Formula; Case; Theory; Remark; Result
amorphous InGaZnO₄ bearing 6.9 OH groups per square nanometer; "Ga atom (in CH4GaO; bonded to C and O, and to 2 O of the surface) of the adsorbed product of the step O-GaMe2* + H2O → O-GaMe(OH)* + CH4 (earlier: GaMe3 binds at O-H and loses Me as CH4), areal coverage of 0.86 per square nanometer"; r²SCAN ΔSCF on r²SCAN+rVV10 geometries; "its lab check passed, but had no case like this; one small patch, and a learned potential made the glass; the surface is metastable, as it has a lower form; the product may have lower forms"; "core-level Ga 2p3/2 binding-energy shift (relative to the substrate's own line) 0.72 eV; initial-state part of the Ga 2p3/2 shift (relative to the substrate's own line) 0.44 eV; final-state (screening) part of the Ga 2p3/2 shift (relative to the substrate's own line) 0.28 eV"
hydroxylated β-Ga₂O₃(010) surface with 5.8 terminal and 5.8 bridging OH groups per nm²; "surface Ga atom (bonded to 5 O; 1.9 Å below the surface's top heavy atom; one of 4 alike)"; HSE06 ΔSCF on r²SCAN+rVV10 geometries; its lab check passed, but had no case like this; core-level Ga 2p3/2 binding-energy shift (relative to the substrate's own line) 0.10 eV
gaseous chlorodimethylgallium (GaMe2Cl); Ga atom (bonded to 2 C and Cl), in the isolated-molecule limit; PBEsol ΔSCF on r²SCAN+rVV10 geometries; its lab check passed, but lacked some of these elements; core-level Ga 2p3/2 binding-energy shift (relative to Ga bonded to 3 C in gaseous GaMe3) 1.01 eV
amorphous SiO₂ bearing 4.1 OH groups per square nanometer; "Ga atom (in C2H5Ga; bonded to C, and to 2 O of the surface) of the adsorbed product of the step O-H* + O-GaEt2* → (O)2GaEt* + C2H6 (earlier: GaEt3 binds at O-H and loses Et as C2H6), areal coverage of 0.69 per square nanometer"; HSE06 ΔSCF on r²SCAN+rVV10 geometries; "not checked against measurements; one small patch, and a learned potential made the glass; the surface is metastable, as it has a lower form; the product may have lower forms"; core-level Ga 2p3/2 binding-energy shift (relative to Ga bonded to 3 C in gaseous GaEt3) 1.64 eV
GaN(10-10) slab with each top Ga terminated by a single NH₂ and each top N by a single H; "surface Ga atom (bonded to 3 N, and to N of the adsorbate; 1.8 Å below the adsorbate-free surface's top heavy atom) beside the adsorbed product of the step NH2* + aniline → NHPh* + NH3, areal coverage of 1.01 per square nanometer"; r²SCAN ΔSCF on r²SCAN+rVV10 geometries; "its lab check passed, but had no case like this; the product may have lower forms"; "core-level Ga 2p3/2 binding-energy shift (relative to the substrate's own line) 0.11 eV; initial-state part of the Ga 2p3/2 shift (relative to the substrate's own line) -0.02 eV; final-state (screening) part of the Ga 2p3/2 shift (relative to the substrate's own line) 0.13 eV"
clean Mo(110); "Ga atom (in C2H6Ga; bonded to 2 C, and to 4 Mo of the surface) of the adsorbed product of the step GaMe3 → GaMe2* + Me*, areal coverage of 0.89 per square nanometer"; r²SCAN ΔSCF on r²SCAN+rVV10 geometries; "not checked against measurements; the product may have lower forms"; "core-level Ga 2p3/2 binding-energy shift (relative to Ga bonded to 3 C in gaseous GaMe3, after adding the adsorbate-free surface's work function) -2.48 eV; initial-state part of the Ga 2p3/2 shift (relative to Ga bonded to 3 C in gaseous GaMe3, after adding the adsorbate-free surface's work function) 0.89 eV; final-state (screening) part of the Ga 2p3/2 shift (relative to Ga bonded to 3 C in gaseous GaMe3, after adding the adsorbate-free surface's work function) -3.37 eV"
Ru(0001)-(2×2) with 0.25 ML of O in hcp sites; Ga atom (bonded to 3 C, and to O of the surface) of intact adsorbed GaEt3, areal coverage of 0.99 per square nanometer; PBEsol ΔSCF on r²SCAN+rVV10 geometries; "not checked against measurements; at best metastable, as a reacted form is lower"; core-level Ga 2p3/2 binding-energy shift (relative to Ga bonded to 3 C in gaseous GaEt3, after adding the adsorbate-free surface's work function) -1.54 eV
clean Ir(111); "Ga atom (in C2H6Ga; bonded to 2 C, and to 3 Ir of the surface) of the adsorbed product of the step GaMe3 → GaMe2* + Me*, areal coverage of 0.98 per square nanometer"; RPBE ΔSCF on r²SCAN+rVV10 geometries; "not checked against measurements; the product may have lower forms"; core-level Ga 2p3/2 binding-energy shift (relative to Ga bonded to 3 C in gaseous GaMe3, after adding the adsorbate-free surface's work function) -1.75 eV